DFT results

When interstitial H in amorphous In-Ga-Zn-O with an In:Ga:Zn atomic ratio of 4:1:1 (mean for O sites in In2Ga1 coordination) is calculated with r²SCAN (remark: a learned potential made the glass; not checked against measurements), the site energy relative to the O-site mean in charge state +1 is -0.10 eV. When HF₂⁻-induced splitting of SiF₃-SnH₃ (SiGeSn model cluster) at its Si–Sn bond under aqueous conditions (3 extra explicit H2O, [etchant] = 1 M, associative pathway) is calculated with ωB97M-V/C-PCM//B3LYP-D4 (remark: this method missed its lab check; no saddle was found, so a constrained structure stands in for it), the Gibbs free energy of the first transition state (Si-F bond formation) relative to the separated reactants at 25 °C is 30.0 kJ mol⁻¹. We ran RPBE//rev-vdW-DF2 on C₂H₅ adsorbed on the Al-terminated (001) face of θ-CuAl₂ after oxygen preadsorption to 10.9 atoms per nm² (1.46 nm² surface supercell) (remark: the same calculation in rev-vdW-DF2 missed its lab check on clean surfaces; the surface itself rearranges; an adsorbed state may be short-lived; the layer has a lower arrangement that the search missed; may include a further rebuilding of the surface) and found that its reaction energy of formation from gaseous CH₄ and gaseous H₂ is 1.17 eV and its change in adsorption energy relative to the clean surface (positive = weaker binding) is -0.19 eV. When the reaction OH(surface) + HCl(g) → Cl(surface) + H2O(g) on (0001)-oriented 4H-SiC bearing a single OH on every first-layer Si, following ligand exchange of OH for Cl at an areal density of 6.1 × 10¹⁴ cm⁻² (surface unit cell of 0.98 nm²) is calculated with rev-vdW-DF2//r2SCAN+rVV10 (remark: r2SCAN+rVV10 missed its lab check on metals; on the hexagonally stacked one of this polytype's two terraces; the starting surface has a lower form), the avg. reaction energy, zero to current coverage is 0.44 eV and the average reaction energy from 3.1 per nm² to this coverage is 0.49 eV. When the formation of RuHCl(CO)₃ from Ru(CO)₃ and HCl by gas-phase oxidative addition is calculated with CCSD(T)//ωB97X-D3(BJ) (remark: the same calculation in ωB97M-V missed its lab check on transition metals' reaction enthalpies), the reaction enthalpy ΔHr (298 K) is -204.1 kJ mol⁻¹. We ran PBEsol ΔSCF on r2SCAN+rVV10 geometries on a surface Si atom (bonded to F and 2 Si, and to N of the adsorbate; 1.3 Å below the adsorbate-free surface's top heavy atom) beside intact adsorbed SiMe3(NMe2) on Si(100)-(2×1) with two F atoms per dimer, one at each end (areal coverage of 0.85 per square nanometer) (remark: its lab check passed, but had no case like this) and found that its Si 2p3/2 core-electron binding energy (CEBE) from the adsorbate-free substrate's vacuum level on a scale anchored to one measured line is 106.95 eV and its silicon 2p3/2 core-electron binding energy shift (ΔCEBE) from the same level in the substrate is 1.32 eV. We ran GGA-PBEsol on HfO₂:Ba (Pca2₁, 6.25% cation-site substitution, 3.12% of O sites vacant for charge balance) (at zero stress, single quasirandom Hf₃₀Ba₂O₆₂ supercell without domain walls, tensor axes: 1 long axis, 3 along P (P = 0 in fluorite)) (remark: not checked against measurements) and found that its C11 is 343 GPa, its C22 is 324 GPa, its C33 is 336 GPa, its C23 is 107 GPa, its C13 is 103 GPa and its C12 is 126 GPa. When the gas-phase reaction ZnCl(OMe) → ZnHCl + HCHO is calculated with ωB97M(2)//PBE0-D3(BJ) (remark: not checked against measurements), the ΔrH(298 K) is 99.6 kJ mol⁻¹.